Calculated properties

When clean monoclinic ZrO2(-111) substrate after CF3COOH adsorption (coverage 0.75 per nm², reacted: split into C2O2F3 (on Zr) and H (on O), 1 O-H bond opened) is calculated with rev-vdW-DF2//r²SCAN+rVV10 (remark: not checked against measurements; other products may be lower), the reactive chemisorption energy, gas-phase reference (negative = exothermic) is -2.57 eV.
When MoCl5/hydroxylated β-Ga2O3(010) with terminal and bridging OH coverages of 5.8 and 5.8 nm⁻² respectively (coverage 0.73 per nm², reacted: MoOCl5 (with O from the surface, on Ga)) is calculated with rev-vdW-DF2//r²SCAN+rVV10 (remark: not checked against measurements; other products may be lower), the reactive chemisorption energy, gas-phase reference (negative = exothermic) is -2.35 eV.
We ran RPBE-D3//r²SCAN+rVV10 on GaMe3 adsorbed on Si(100)-(2×1), with one Br on each dimer atom (coverage 0.85 per nm², reacted: split into GaC2H6Br (with Br from the surface, unbound) and CH3 (on Si), 1 Ga-C bond opened) (remark: not checked against measurements; other products may be lower) and found that its reactive chemisorption energy, gas-phase reference (negative = exothermic) is -1.24 eV.
When SiHMe3 adsorbed on bare rutile SnO2(110) (coverage 0.78 per nm², reacted: split into SiC2H6 (on O) and CH4 (unbound), 1 Si-H and 1 Si-C bonds opened and 1 C-H bond formed) is calculated with RPBE-D3//r²SCAN+rVV10 (remark: not checked against measurements; electrons probably enter the slab's conduction band, so it's sensitive to the cell and method; depends on the slab's thickness; other products may be lower), the reactive chemisorption energy, gas-phase reference (negative = exothermic) is -3.48 eV.
When TaCl5 adsorbed on bare bixbyite-structured In2O3(111) (coverage 0.56 per nm², reacted: split into TaCl4 (on In and O) and Cl (on In), 1 Ta-Cl bond opened) is calculated with rev-vdW-DF2//r²SCAN+rVV10 (remark: not checked against measurements; other products may be lower), the reactive chemisorption energy, gas-phase reference (negative = exothermic) is -3.07 eV.
When SF6/β-Si3N4(0001) (clean surface) (coverage 0.67 per nm², reacted: split into SF2 (on N) and 4 × F (on Si), 4 S-F bonds opened) is calculated with RPBE-D3//r²SCAN+rVV10 (remark: not checked against measurements; the surface is metastable, as it has a lower form; other products may be lower), the reactive chemisorption energy, gas-phase reference (negative = exothermic) is -12.23 eV.
When pyridine adsorbed on GaN(0001), with H on three in four of the top Ga atoms (coverage 0.95 per nm², reacted: C5H7N (with H2 from the surface, on Ga)) is calculated with HSE06-D3//r²SCAN+rVV10 (remark: not checked against measurements; the slab has an unscreened polarization field; other products may be lower), the reactive chemisorption energy, gas-phase reference (negative = exothermic) is -2.02 eV.
When WCl5 adsorbed on α-cristobalite SiO2(101) with 4.9 Si-CH3 per nm² (coverage 0.61 per nm², reacted: split into WCH3Cl4 (with CH3 from the surface, unbound) and Cl (on Si), 1 W-Cl bond opened) is calculated with r²SCAN+rVV10 (remark: not checked against measurements; other products may be lower), the reactive chemisorption energy, gas-phase reference (negative = exothermic) is -0.45 eV.
We ran r²SCAN+rVV10 on WCl5 on clean Ti(0001) (coverage 0.84 per nm², reacted: split into WCl4 (on Ti) and Cl (on Ti), 1 W-Cl bond opened) (remark: this method missed its lab check; the slab's magnetism is unchecked; the slab's magnetism is probably much exaggerated; other products may be lower) and found that its reactive chemisorption energy, gas-phase reference (negative = exothermic) is -9.53 eV.
When SiH2Cl2 on wurtzite ZnO(0001) fluorinated with 5.6 nm⁻² bridging F (coverage 0.92 per nm², reacted: split into SiH2FCl (with F from the surface, unbound) and Cl (on Zn), 1 Si-Cl bond opened) is calculated with RPBE-D3//r²SCAN+rVV10 (remark: not checked against measurements; the slab has an unscreened polarization field; other products may be lower), the reactive chemisorption energy, gas-phase reference (negative = exothermic) is -1.56 eV.
We ran rev-vdW-DF2//r²SCAN+rVV10 on clean monoclinic HfO2(-111) substrate after SF4 adsorption (coverage 0.76 per nm², reacted: split into SF3 (on Hf and O) and F (on Hf), 1 S-F bond opened) (remark: not checked against measurements; other products may be lower) and found that its reactive chemisorption energy, gas-phase reference (negative = exothermic) is -2.61 eV.
We ran r²SCAN+rVV10 on WCl5 on the 0.5 ML threefold-O (2×1) precovered W(110) surface (coverage 0.88 per nm², reacted: split into WCl4 (on O and W) and Cl (on W), 1 W-Cl bond opened) (remark: not checked against measurements; other products may be lower) and found that its reactive chemisorption energy, gas-phase reference (negative = exothermic) is -3.51 eV.
When C2H4 on the Ge(100)-(2×1):Cl surface, one Cl on every dimer atom (coverage 0.78 per nm², reacted: 2 of its C on 1 Ge, inserted into a surface bond, and in the surface 1 Ge-Ge bond opened) is calculated with RPBE-D3//r²SCAN+rVV10 (remark: not checked against measurements; other products may be lower), the reactive chemisorption energy, gas-phase reference (negative = exothermic) is -0.28 eV.
We ran HSE06-D3//r²SCAN+rVV10 on GaMe3 adsorbed on fluorinated α-Al2O3(0001), with 5.1 terminal F and 5.1 bridging F per nm² (coverage 0.73 per nm², reacted: split into GaC2H6 (on F) and CH3 (on Al), 1 Ga-C bond opened) (remark: not checked against measurements; other products may be lower) and found that its reactive chemisorption energy, gas-phase reference (negative = exothermic) is -1.81 eV.
We ran r²SCAN+rVV10 on Zr(NEtMe)4 adsorbed on Si0.5Ge0.5(100), with OH on each dimer's Si and H on its Ge, on alternate sides of the row (coverage 0.41 per nm², reacted: ZrC12H33N4 (with H from the surface, on O)) (remark: not checked against measurements; one random arrangement of the alloy; other products may be lower) and found that its reactive chemisorption energy, gas-phase reference (negative = exothermic) is -2.38 eV.